According to HSE06, the H-Ti pair (H(i)–Ti(Si)) in beta-trisilicon tetranitride (net spin moment: 0 μB for charge +1, 1 μB for charge 0, metastable defect configuration for charge 0) (remark: from an extrapolated curve; such barriers missed their lab check, and real ones can be far lower) has a classical capture barrier from the configuration-coordinate curves (electron capture at charge +1) of 1.78 eV.

According to r2SCAN, N on P's site next to a vacancy of Ga in zinc-blende GaP in F-43m (in its lowest form at each charge) (remark: not checked against measurements) has a relaxation volume (charge -2, Fermi level at the valence band top) of -24.2 Å³, a relaxation volume (charge -2, Fermi level at the conduction band bottom) of -18.1 Å³, a slope of the formation energy with tensile biaxial strain in the (001) plane (charge -2, Fermi level at the valence band top, minimum over orientations) of 123 meV/%, a slope of the formation energy with tensile biaxial strain in the (001) plane (charge -2, Fermi level at the valence band top, maximum over orientations) of 167 meV/%, a slope of the formation energy with tensile strain under uniaxial stress along [110] (charge -2, Fermi level at the valence band top, minimum over orientations) of 35 meV/% and a slope of the formation energy with tensile strain under uniaxial stress along [110] (charge -2, Fermi level at the valence band top, maximum over orientations) of 129 meV/%.

According to ωB97X-D3(BJ), the transition state for the gas-phase protolysis reaction NbF3I2 + HI → NbF2I3 + HF (singlet pathway) has a magnitude of the imaginary frequency of 839 cm-1 and a total Hirshfeld charge on the first reactant's atoms of -0.05 e.

At the HSE06 on r2SCAN geometries level, an O atom (bonded to 1 In and 2 Ga at 1.80 to 2.16 Å) in amorphous In-Ga-Zn oxide (In:Ga:Zn = 1:4:1) (defect-free, quenched sample 8) (remark: such values missed their lab check; a learned potential made the glass) shows a quadrupole coupling C_Q of ¹⁷O of 5.68 MHz.

According to r2SCAN on r2SCAN+rVV10 geometries, the reaction W-O + H2 → W-H + H-O of one molecule with one W-O bond in WO3 glass (lowest located in a site search for this bond type) (remark: barely checked against measurements; a learned potential made the glass; its cells are open ones, with large voids; probably about 0.2 eV too low, to judge by coupled cluster on molecules; the search is unsure in glasses with a metal; reducing the cations instead may be far more favourable; may be too high, as the bonds picked for it gave no value; the attacked bond doesn't fully break) has a transition-state energy (relative to the free gas and the empty glass) of 1.38 eV.

At the ωB97M-V/SMD//B3LYP-D4 level, the saddle point for cleavage of the Cd-Se bond of the Cd(OH)(H2O)2-SeH model cluster of CdSe by H2O, in aqueous solution (3 further explicit waters, in pure water, hydrolysis; at this point: Cd-Se breaks) shows a Cd-Se Wiberg bond order (bond to the leaving group) of 0.04, an intrinsic atomic orbital charge on the central Cd of 1.56 e and an intrinsic atomic orbital charge on the leaving Se of -0.85 e.

At the r2SCAN+rVV10 level, one Mn atom on free-standing monolayer h-BN with a single B vacancy, at 2% biaxial tension (remark: this method missed its lab check) shows an energy relative to an adatom on the pristine sheet (at its deepest site) of -8.01 eV and an energy relative to an adatom on the pristine sheet (at the transition state for passing through) of -7.54 eV.

According to PBEsol ΔSCF on r2SCAN+rVV10 geometries, an F atom (in HF, which has no bond to the surface; bonded to H; donating an H bond to O) of reacted hexafluorobutadiene (split into C4HF5 (with H from the slab, with no bond to the surface) and HF (with H from the slab, with no bond to the surface)) on O-terminated TiN(111) (1 ML of O on the sites of the next N layer, with H on one third of the O atoms) (areal coverage of 1.08 per square nanometer) (remark: not checked against measurements; an idealized termination; other products may be lower) has a core-level F 1s binding-energy shift (relative to F bonded to C in gaseous C4F6, F-C 1.35 Å, after adding the adsorbate-free surface's work function) of -4.89 eV.